NaCl-type HfC, W_Hf, with 6.25% tungsten by PBEsol → DOS within ~0.4 eV of E_F 0.188 states/eV per atom
GaAlP2 [P1], neutral V_Ga (site 2 of 2), calculated in a cell of 32 atoms by PBEsol → average outward displacement of the defect's nearest neighbors -0.167 Å, maximum host-atom displacement 0.209 Å
ZrSi2, film with its surfaces parallel to the (110) planes, t ≈ 7 Å, outermost Zr atoms replaced with Ta by PBEsol → calculated bandgap energy 0.00 eV
CdSe, (110) film, about 9 Å thick by r²SCAN → VBM depth below vacuum 6.04 eV
W2SSe3 [P2/m], sheet, 2 layers by LDA (VWN) → calculated bandgap energy 1.10 eV
(110)-oriented rock-salt ZnO surface [Fm-3m], d_slab = 6.0 Å by PBEsol+D3(BJ) → E_vac − E_CBM 5.28 eV; vs observed: ZnO (P63mc): electron affinity 4.35 eV (approximate)
(0001)-oriented 2H-Ag surface, d_slab = 4.8 Å by PBEsol (remark: doubtful) → DOS within ~0.2 eV of E_F 0.304 states/eV per atom
HfZr3Se8 [P-3m1], two-dimensional crystal, number of layers: 1 by PBE+D3(BJ) → mean NN distance 2.681 Å, vertical distance between the top and bottom atoms 3.178 Å, unit cell dimension a 7.515 Å
C15 HfZn2 [Fd-3m] by SCAN (remark: doubtful) → DOS within ~0.4 eV of E_F 0.868 states/eV per atom
Rb2O [R-3m] by HSE06@PBE → calculated E_g^dir 1.853 eV
HfSSe [P3m1], Te_S (site 3 of 3), 1-in-12 replacement by r2SCAN+rVV10 (remark: doubtful: it includes the strain energy of another functional's geometry) → ΔE_sub 1.46 eV
Y2TaNbO7N [P1], middle pair by PBE0 → calculated gap between the highest occupied and lowest unoccupied levels 2.620 eV, total magnetic moment per cell 2 μ_B, maximum local spin moment 1.297 μ_B
In6Al [C2/m] by PBE → lowest zone-centre optic mode frequency (negative when imaginary) 26.92 cm-1
VCoSi [F-43m], neutral Si_V, calculated in a cell of 24 atoms by r²SCAN → total magnetic moment per cell 0.982 μ_B, maximum local spin moment 0.100 μ_B
TaNbC [P3m1], neutral V_Nb, 27-atom host supercell, chemical potentials taken from the elemental phases by SevenNet-l3i5 (machine-learned potential) → formation energy 4.17 eV
HfTe2 [P-3m1], neutral H_i, calculated in a cell of 27 atoms by PBE → DOS within ~0.4 eV of E_F 0.274 states/eV per atom